Simulation summary

NbWS2Se2 [P-6m2] by vdW-DF-cx -> electronic DOS in a window of about ±0.2 eV centered on the Fermi energy 0.475 states/eV per atom
GePbCSn [Pmm2] by TPSS -> electronic DOS in a window of about ±0.2 eV centered on the Fermi energy 0.366 states/eV per atom, mean Fermi velocity ⟨vF⟩ 6.169 10⁵ m/s
Se [C2/m] by PBE+D3 (remark: doubtful) -> electronic DOS in a window of about ±0.2 eV centered on the Fermi energy 0.251 states/eV per atom
HfRh₃ [Pm3̄m, cubic] by rev-vdW-DF2 -> electronic DOS in a window of about ±0.2 eV centered on the Fermi energy 0.903 states/eV per atom, mean Fermi velocity ⟨vF⟩ 4.214 10⁵ m/s
FePtNi₆ [P4/mmm, tetragonal], uniaxial [100] strain of +3%, laterally clamped by GGA-PBEsol -> electronic DOS in a window of about ±0.2 eV centered on the Fermi energy 1.284 states/eV per atom, spin polarisation near the Fermi level -64.37 %, largest atomic spin magnetic moment 2.833 μB, strain energy 9.156 meV/atom, uniaxial stress (tension positive) 8.764 GPa
TiTaCo₆ [P4/mmm, tetragonal], [100] axis strained uniaxially by +3.6% by GGA-PBE -> electronic DOS in a window of about ±0.2 eV centered on the Fermi energy 1.048 states/eV per atom
Au₄Ge₃Si₃ [P6̄m2, hexagonal], in the unit cell of Pt₄Ge₃Si₃ by GGA-PBE -> electronic DOS in a window of about ±0.2 eV centered on the Fermi energy 0.371 states/eV per atom
RuPt [R3̄m, rhombohedral], +1% (0001) biaxial strain by LDA (VWN) -> electronic DOS in a window of about ±0.2 eV centered on the Fermi energy 1.407 states/eV per atom, mean Fermi velocity ⟨vF⟩ 4.421 10⁵ m/s
beta-brass (ZnCu) [Pm3̄m, cubic] by GGA-PBE -> electronic DOS in a window of about ±0.2 eV centered on the Fermi energy 0.252 states/eV per atom, mean Fermi velocity ⟨vF⟩ 12.79 10⁵ m/s
CdHgO₂ [P4/mmm, tetragonal], [100] axis strained uniaxially by +0.75% by r²SCAN+SOC -> electronic DOS in a window of about ±0.2 eV centered on the Fermi energy 0.142 states/eV per atom
WP (tungsten phosphide) [P6̄m2, hexagonal], uniaxial [112̄0] strain of +2%, laterally clamped by rVV10 -> electronic DOS in a window of about ±0.2 eV centered on the Fermi energy 0.442 states/eV per atom, mean Fermi velocity ⟨vF⟩ 6.038 10⁵ m/s, strain energy 6.177 meV/atom, uniaxial stress (tension positive) 6.485 GPa
Fe2Co3Ni3 [P-4m2], -2.4% biaxial strain in the (001) plane by revPBE -> electronic DOS in a window of about ±0.2 eV centered on the Fermi energy 0.746 states/eV per atom, spin polarisation near the Fermi level -58.79 %, largest atomic spin magnetic moment 2.845 μB
HfTiGe₂ [Amm2, orthorhombic], +3% (001) biaxial strain by GGA-PBE -> electronic DOS in a window of about ±0.2 eV centered on the Fermi energy 0.529 states/eV per atom, strain energy 21.26 meV/atom, avg. in-plane stress (+ = tension) 5.593 GPa
TaTe₂ (tantalum ditelluride) [R3̄m, rhombohedral] by DFT-LDA -> electronic DOS in a window of about ±0.2 eV centered on the Fermi energy 0.651 states/eV per atom, mean Fermi velocity ⟨vF⟩ 4.930 10⁵ m/s
NbTiS₄ [P6̄m2, hexagonal] by PBE+D3(BJ) -> electronic DOS in a window of about ±0.2 eV centered on the Fermi energy 0.532 states/eV per atom
Al₄C₂Ge [R3m, rhombohedral] by DFT-LDA -> electronic DOS in a window of about ±0.2 eV centered on the Fermi energy 0.250 states/eV per atom
Pd2CoPtGe4 [Pm] by optB88-vdW -> electronic DOS in a window of about ±0.2 eV centered on the Fermi energy 0.357 states/eV per atom
RuRh [P-3m1] by GGA-PBE -> electronic DOS in a window of about ±0.2 eV centered on the Fermi energy 1.073 states/eV per atom, mean Fermi velocity ⟨vF⟩ 4.329 10⁵ m/s, orientationally averaged unscreened plasma frequency 7.270 eV, ωp (basal plane) 7.736 eV, ωp ∥ c 6.236 eV, ⟨ρλ⟩ (orientational average) 5.060 10⁻¹⁶ Ω m²
W₄Ag₃ [Fmm2, orthorhombic], [001] axis strained uniaxially by -1.5% by GGA-PBE -> electronic DOS in a window of about ±0.2 eV centered on the Fermi energy 0.601 states/eV per atom, strain energy 2.341 meV/atom, uniaxial stress (tension positive) -3.065 GPa
In₃Ge₂ [R3̄m, rhombohedral] by r²SCAN -> electronic DOS in a window of about ±0.2 eV centered on the Fermi energy 0.467 states/eV per atom
LaNi₂B₂C (lanthanum nickel borocarbide) [I4/mmm, tetragonal], in the unit cell of LuNi₂B₂C by rSCAN -> electronic DOS in a window of about ±0.2 eV centered on the Fermi energy 0.472 states/eV per atom
rock-salt zirconium nitride, biaxially strained by +2% in the (001) plane, cell otherwise fixed by GGA-PBEsol -> electronic DOS in a window of about ±0.2 eV centered on the Fermi energy 0.341 states/eV per atom, mean Fermi velocity ⟨vF⟩ 9.892 10⁵ m/s, strain energy 19.01 meV/atom, avg. in-plane stress (+ = tension) 12.27 GPa
AgCuAl₆ [P4/mmm, tetragonal] by PBE+D3(BJ) -> electronic DOS in a window of about ±0.2 eV centered on the Fermi energy 0.357 states/eV per atom
FeCoPt [P3m1, trigonal] by GGA-PBE -> electronic DOS in a window of about ±0.2 eV centered on the Fermi energy 1.137 states/eV per atom, mean Fermi velocity ⟨vF⟩ 2.779 10⁵ m/s, spin polarisation near the Fermi level -68.73 %, largest atomic spin magnetic moment 2.761 μB